SrRh6GeAs3 (P-6m2), P-on-As substitution, site fraction 1/9 by DFT-r2SCAN -> D(E) averaged from about 0.4 eV below to about 0.4 eV above E_F 0.446 states/eV per atom
PtPbAsO6 (P312), neutral Cu interstitial defect, pure-element reservoirs, 27-atom supercell by r²SCAN+rVV10 -> defect formation energy 0.02 eV
HfAuIn (Cmcm), (001) face, 8.4 Å thin film by DFT-HSE06 (remark: doubtful: it includes the strain energy of another functional's geometry) -> specific surface energy 1.35 J/m²
Al4CO4 (Cmc2_1), Li-on-Al substitution (site 2 of 3), site fraction 1/24 by DFT-HSE06 -> a 5.792 Å, b lattice parameter 8.488 Å, lattice constant c 9.142 Å, relative change in volume per atom 0.767 %
Sr3PbTe4 (Pmmm), neutral Pb vacancy, 32-atom cell by DFT-HSE06 -> calculated width of the largest electronic gap close to E_F 1.594 eV, total magnetization of the cell 2 μ_B, maximum site-projected spin moment 0.374 μ_B
Al4SbTe3 (I4/mmm) by DFT-PBEsol -> ΔE_f -0.19 eV per atom
MgCd2ZnTe4 (Pmm2), neutral Mg vacancy, pure-element reservoirs, 32-atom supercell by vdW-DF2 (remark: doubtful: it includes the strain energy of another functional's geometry) -> defect formation energy 2.84 eV
TaIr (Pmma), W-on-Ir substitution (site 1 of 2), site fraction 1/12 by DFT-r2SCAN -> D(E) averaged from about 0.4 eV below to about 0.4 eV above E_F 0.729 states/eV per atom
La3RuIn (P6_3/mmc) by PET-OMat-S (machine-learned potential) -> modulus of rigidity (Hill average) 20.88 GPa, Hill Young's modulus E_H 52.51 GPa, C11 62.31 GPa, C12 18.29 GPa, C13 21.59 GPa, C33 80.34 GPa
Al2PAs (P1), neutral P vacancy (site 3 of 4), 32-atom cell by DFT-HSE06 (remark: doubtful) -> total magnetization of the cell 0.250 μ_B, maximum site-projected spin moment 0.046 μ_B
MgPd2As, (001) film, about 8 Å thick (on the ordered crystal's own axes) by DFT-HSE06 -> calculated E_gap 0.00 eV
Sr4RuGaO8 (Cmmm) by vdW-DF (remark: not the ground state; doubtful) -> calculated width of the largest electronic gap close to E_F 0.976 eV
La3YTe4O4 (C2) by SCAN+rVV10 (remark: doubtful: it includes the strain energy of another functional's geometry) -> ΔE_mix vs. Cmce LaTeO and Cmce YTeO 5.577 meV atom⁻¹
V2MoPd (P4/mmm), (110) face, 4.3 Å thin film by vdW-DF3-opt2 (remark: doubtful: it includes the strain energy of another functional's geometry) -> specific surface energy 2.38 J/m²
Ru2PtNiAl4 (P4/mmm), (110) face, 8.5 Å thin film by r²SCAN+rVV10 -> D(E) averaged from about 0.2 eV below to about 0.2 eV above E_F 0.414 states/eV per atom
Ta4NbMoC3 (P3m1) by DFT-HSE06 -> D(E) averaged from about 0.4 eV below to about 0.4 eV above E_F 0.250 states/eV per atom